Computed values

a lone Cu adatom on the Ga-alloyed Al(111) surface, with Ga in 25% of top-layer sites was studied in GGA-PBEsol (remark: not checked against measurements; the adatom is metastable, as it's lower once it enters or rearranges the surface; the added element's arrangement is assumed), where its minimum activation energy for surface diffusion by hopping equals 0.091 eV and its activation energy for adatom exchange with a surface atom equals 0.152 eV. Within r²SCAN+rVV10 in VASP, a single Pt adatom on Cu(100) under 3% of biaxial tension (remark: not checked against measurements) is found to have a minimum activation energy for surface diffusion by hopping of 1.112 eV.